crystal; space group; case; theory; remark; elastic strain energy [meV per atom]; uniaxial stress (tension positive) [GPa]
perovskite-type Mn4C; Pm-3m, #221; uniaxial strain ε = +1.2% along [001]; r2SCAN; doubtful; 0.191; 0.256